{"formula": "reactant complex of the gas-phase ligand exchange Rh(MeCp)(chd) + AlCl3 → Rh(chd)Cl + Al(MeCp)Cl2", "case": "singlet; chd: 1,3-cyclohexadiene", "xc": "PBE0-D3(BJ)//ωB97X-D3(BJ)", "remark": "not checked against measurements", "enthalpy at 298 K relative to the separated reactants [kJ/mol]": -83.3}
{"formula": "fluorinated monoclinic HfO2(-111) surface at a F coverage of 18.3 nm⁻²", "case": "reaction Hf(NH2)2* + 2 F* → Hf vacancy + HfF2(NH2)2(g) at a top Hf atom (originally bonded to 6 F; already out on the surface, 6.3 Å from its lattice site), reconstructed surface, 1.31 nm² cell", "xc": "ωB97M-V//r²SCAN+rVV10", "remark": "not checked against measurements; the surface has many rebuilt forms, and lower ones may exist; the surface is metastable, as it has a lower form", "desorption energy of the etch product [eV]": 3.33}
{"formula": "hydroxylated (101) surface of α-cristobalite SiO2, 4.9 OH nm⁻², all single silanols", "case": "reaction O-Cu(dmap)* + H2O → O-Cu(OH)* + Hdmap (co-reactant's ligand exchange; following O-H* + Cu(dmap)2 → O-Cu(dmap)* + Hdmap; the grafted Cu is bonded to one O and one OH of the surface; dmap = 1-dimethylamino-2-propoxo), surface cell area 1.63 nm²", "xc": "rev-vdW-DF2//r²SCAN+rVV10", "remark": "not checked against measurements; the reference surface relaxed to a lower form", "adsorption energy before reaction (negative if bound) [eV]": -0.70, "reaction energy (from the separated reactants to the separated products) [eV]": 1.33, "reaction energy (from the separated reactants to the adsorbed products, before desorption) [eV]": -0.16, "desorption energy of the gaseous product [eV]": 1.49}
{"formula": "MgO", "sg": "Fm-3m", "case": "sodium–gallium defect pair (Na_Mg–Ga_Mg), most stable configuration of each charge state", "xc": "r2SCAN", "remark": "the pair may not be bound; not checked against measurements", "lowest principal value of the elastic dipole (positive if it expands the crystal) (charge -2, Fermi level at the valence band top) [eV]": 20.2, "middle principal value of the elastic dipole (positive if it expands the crystal) (charge -2, Fermi level at the valence band top) [eV]": 21.9, "highest principal value of the elastic dipole (positive if it expands the crystal) (charge -2, Fermi level at the valence band top) [eV]": 23.6}
{"formula": "amorphous SiOₓ with x = 1.5 (modelled as Si44O66)", "case": "one triplet O2 molecule, at one cell's lowest site, centred 2.83 Å from the nearest atom of the undisturbed glass, closest contact O to O 2.88 Å", "xc": "r²SCAN on r²SCAN+rVV10 geometries", "remark": "not checked against measurements; the glass is a bond-switching model; the search can miss sites where the gas takes an electron or reacts", "solution energy (from the free gas, negative if bound) [eV]": -0.07}
{"formula": "Ta2N", "sg": "P-3m1", "case": "unsupported nanowire of diameter 0.82 nm with its axis along [10-10], made, 21 atoms/cell, cell formula Ta14N7, competing magnetic solution, m_max = 0.22 μ_B, Σm_i = 0.97 μ_B", "xc": "RPBE on rescaled r²SCAN geometries", "relative energy per 21-atom cell (above its spin state with moments of up to 0.24 μB that sum to 0.48 μB) [eV]": 0.014}
{"formula": "hydroxylated monoclinic ZrO2(-111) surface (4.5 bridging OH/nm²)", "case": "surface Zr atom (bonded to 6 O, and to Br of the adsorbate; 1.5 Å below the adsorbate-free surface's top heavy atom; one of 2 alike) beside the adsorbed product of the step O-H* + ZrBr4 → O-ZrBr3* + HBr, adsorbed at a surface density of 0.75 × 10¹⁴ per cm²", "xc": "PBEsol ΔSCF on r²SCAN+rVV10 geometries", "remark": "its lab check passed, but had no case like this; the product may have lower forms; less sure for a transition metal in a compound", "core-level Zr 3d5/2 binding-energy shift (relative to the substrate's own line) [eV]": -0.19}
{"formula": "gaseous Si(NCO)3", "case": "name: tris(isocyanato)silicon", "xc": "G0W0@ωB97X-D3(BJ)//ωB97X-D3(BJ)", "remark": "not checked against measurements", "binding energy of occupied level 13 (counted from the highest, with levels of like energy grouped) [eV]": 34.5}
{"formula": "ligand redistribution NbH2F3(g) + SiH4(g) → NbH3F2(g) + SiH3F(g)", "xc": "transition-state theory with Eckart tunneling on ωB97M-V//ωB97X-D3(BJ)", "remark": "not checked against measurements", "log10 of the reaction probability per collision (100 °C, high-pressure limit)": -9.4, "log10 of the reaction probability per collision (200 °C, high-pressure limit)": -8.3, "log10 of the reaction probability per collision (300 °C, high-pressure limit)": -7.5, "log10 of the reaction probability per collision (400 °C, high-pressure limit)": -7.0}
{"formula": "arsenic atom replacing selenium in a free-standing GaSe monolayer", "xc": "dielectric-dependent range-separated hybrid r²SCAN", "most stable charge with Fermi level in mid gap [e]": -1, "highest stable charge [e]": 1, "lowest stable charge [e]": -1}
{"formula": "reaction Al(N(CH3)2)2(acac)* → Al(N(CH3)2)2* + acac* on Al/Cu-terminated θ-CuAl2(101)", "case": "acac: acetylacetonate", "xc": "RPBE//rev-vdW-DF2", "remark": "the surface itself rearranges", "activation barrier from the adsorbed reactant [eV]": 0.81, "energy of the transition state relative to the gas-phase reactant [eV]": 0.58}
{"formula": "ZrN", "sg": "Fm-3m", "case": "random distribution of W on the Zr sublattice, defect-to-lattice-site ratio 2.9:100, corresponding to 6% of the zirconium positions", "xc": "PBEsol", "typical distance from W to the nearest W [Å]": 4.88, "typical distance from W to the nearest Zr [Å]": 3.08, "typical distance from W to the nearest N [Å]": 2.21, "typical distance from Zr to the nearest Zr [Å]": 3.18, "typical distance from Zr to the nearest N [Å]": 2.25, "typical distance from N to the nearest N [Å]": 3.18}